Calculated properties

Crystal; Case; Method; Remark; Decadic logarithm of the uptake rate ratio r(Ru(0001))/r(HfO₂) at 150 °C
clean ruthenium (0001) versus OH-terminated amorphous HfO₂ (6.7 OH/nm²); "initial uptake of HfCl4 after the inhibitor C6H6 (100 Pa; a layer with a one-molecule gap in each cell wherever it stays), precursor partial pressure 10 Pa"; transition-state theory on rev-vdW-DF2//r²SCAN+rVV10 (no better than guessing on published processes); "this method missed its lab check on sticking probabilities; first steps on ideal surfaces, not a film's selectivity; one patch of a glass that a learned potential made; this approach missed its lab check on selectivity; uptake on HfO2 may be too high; uptake on Ru(0001) may be too high"; 0.0